Simulation summary

| Compound | Symmetry | Case | Functional | Remark | Result |
|---|---|---|---|---|---|
| Mg2ZnN2 | C2/m | (100) surface, 18.5 Å film | HISS | - | calculated smallest direct gap 2.331 eV |
| Y4Rh3Au | P4/mmm, no. 123 | neutral vacancy on the Y sublattice (8-fold site), supercell size: 32 atoms, reference: pure elements | r2SCAN meta-GGA | - | formation energy 3.53 eV |
| (100) Ni7Al surface | I4/mmm, no. 139 | 5.2 Å thin film | r2SCAN+rVV10 | - | net magnetic moment 0.54 μB/atom |
| V3B2 | P4/mbm, no. 127 | Ag replacing vanadium (6-fold site), sublattice concentration 1/18 | r2SCAN meta-GGA | - | substitution energy 4.99 eV |
| (100) BaCuGa3 surface | I4mm, no. 107 | 6.6 Å thin film | r2SCAN meta-GGA | - | work function 3.31 eV |
| La3Rh2AgIn3 | P31m, no. 157 | neutral Rh-on-La antisite defect, 27-atom host supercell | DFT (PBEsol) | doubtful: the average over energy may be far from the value at the Fermi level itself, and can even change the other way | density of states within about 0.4 eV of the Fermi level 0.622 states/eV per atom |
| Ru4Pd4Sb3As | P-43m, no. 215 | - | PET-OMAD-S (machine-learned potential) | - | formation energy -0.05 eV/atom |
| chalcopyrite cadmium tin arsenide | - | In replacing Sn, sublattice concentration 1/8 | MACE-MPA-0 (machine-learned potential) | - | substitution energy -0.25 eV |
| Sr2RuAlO6 | Fm-3m | Na substituting for Sr, 1 in 8 | HSE06 hybrid DFT | not the ground state | calculated widest gap near the Fermi level 1.399 eV; calculated gap between filled and empty levels 0.000 eV; net spin moment of the cell 11 μB; largest spin moment on one atom 1.929 μB |
| La3Ir8In | Cm, no. 8 | Au replacing Ir (site 2 of 4), sublattice concentration 1/24 | r2SCAN meta-GGA | - | density of states within about 0.4 eV of the Fermi level 0.822 states/eV per atom |
| Ag2Cu5Al5 | P3m1 | - | DFT (PBEsol) | - | density of states within about 0.4 eV of the Fermi level 0.322 states/eV per atom |
| (110) NbNi surface | P4/mmm, no. 123 | 9.6 Å thin film | optB88-vdW | doubtful: it includes the strain energy of another functional's geometry | surface energy 2.37 J/m2 |
| La4Pt | I4/m, no. 87 | Ag replacing Pt, sublattice concentration 1/5 | optB88-vdW | doubtful: it includes the strain energy of another functional's geometry | substitution energy 1.69 eV |
| V2Pt3S3Se7 | Cm, no. 8 | 2D sheet, 1-layer-thick film | rVV10 | - | formation energy -0.37 eV/atom |
| SnSi5C6 | Pmm2 | neutral Si-on-C antisite (site 1 of 4), 48-atom cell | r2SCAN meta-GGA | - | calculated widest gap near the Fermi level 0.347 eV; calculated gap between filled and empty levels 0.347 eV |
| FeAlGe | P42/mmc | - | r2SCAN meta-GGA | - | lattice constant a 4.017 Å; lattice constant c 5.361 Å |